Calculated properties

Formula, Space group, Case, Theory, Remark, Result, lab value
CrAu5, Cmmm, -, GGA-PBEsol, -, density of states within about 0.4 eV of the Fermi level 0.415 states/eV per atom; shear modulus (Hill average) 37.24 GPa; Young's modulus (Hill average) 103.9 GPa; largest spin moment on one atom 3.661 μB; Poisson's ratio (Hill average) 0.395; longitudinal speed of sound in a polycrystal 3.520 km/s, -
CaAlGa3O7, P1, -, HSE, -, longest distance from O to its first shell of neighbours 1.888 Å, -
Fe3Ge, Pm-3m, "-3% uniaxial strain along [111], other dimensions held", GGA-PBEsol, -, magnetic moment 1.5 μB per atom, "unstrained Fe3Ge (cubic L1_2 (ε1), Pm-3m): saturation moment per atom 1.65 μB (0 K)"
LaAuGa, Imm2, -, GGA-PBEsol, -, bulk modulus 83 GPa, -
cubic perovskite CaSnO3, -, -, HSE, -, calculated smallest direct gap 4.567 eV, -
Cd4ZnS5, I-4m2, -, CAM-B3LYP, -, calculated smallest direct gap 4.823 eV, -
La2Sr2S3OCl2, Pm, -, r²SCAN, doubtful, electron effective mass 2.22 electron masses, -
CsRbNa4Cu2S4, Cmmm, -, GGA-PBEsol, -, mean electronic relative permittivity 3.777; long-wavelength refractive index (mean over directions) 1.944, -
Ga2Al2BiSb3, C2, -, TPSSh, -, calculated band gap 0.9 eV, -
Cu5Ge, R32, -, HSEsol, -, calculated band gap 0.0 eV, -
monoclinic fergusonite LuNbO4, -, -, r²SCAN, -, mean distance from the Lu site to its 8 nearest neighbours 2.316 Å, -
HgGeF6, R-3, -, PBE0, -, bulk modulus 17 GPa, -